| compound | case | functional | remark | Fermi level, counted upwards from the conduction band minimum, at which the ion takes two electrons and parts into a neutral O vacancy and a distant ion (charge +1) [eV] |
|---|---|---|---|---|
| F on O's site in amorphous InGaZnO4 (cooled at 3 K/ps) | at an O site originally bonded to Ga at 1.84 Å, In at 2.06 Å, In at 2.12 Å | DD-PBE0 | a learned potential made the glass; not checked against measurements; one site in one model | 0.26 |